BrF2 (space group P1) by r2SCAN+rVV10 => atomic volume 17.6 Å^3/atom
Rh4Lu3Ge4 (space group Immm) by DFT (r2SCAN) => atomic volume 17.3 Å^3/atom
Li2HgSBr2 (space group Cmc21) by r2SCAN+rVV10 => magnetic moment per atom 0.00 Bohr magnetons per atom
SnPd2Na2 (space group P-3m1) by DFT (r2SCAN) => E_f -0.35 eV/atom
Mn2RbF8 (space group P2/m) by r2SCAN+U => maximum local magnetic moment 3.17 μ_B, magnetic polarization J 0.45 T, magnetic energy difference ΔE = E_other − E_FM (lowest-energy other order) 0.0 meV per magnetic atom
CsPF6 (space group Fm-3m) by r2SCAN0 => E_f -3.11 eV/atom
CdBiO2Br (space group Cmcm) by r2SCANh => calculated minimum direct band gap 3.11 eV, crystal density 7.45 g/cm^3, formation energy with respect to competing phases 53 meV/atom
PtZn2In (space group Cmcm) by DFT (r2SCAN) => E_f -0.37 eV/atom